DFT results

ScAgSTe [No. 25]; r2SCANh; computed smallest direct gap: 0.932 eV
wurtzite aluminium phosphide [No. 186]; GFN1-xTB (tight binding); volume: 21.5 Å³ per atom
Ge2SbAlS5, free-standing 2D crystal, +1.6% equibiaxial in-plane strain; PW91; computed band gap: 0.76 eV
Ge2SeTe [No. 166], external pressure of 1 GPa; DFT-PBE; change in volume: -1.797 %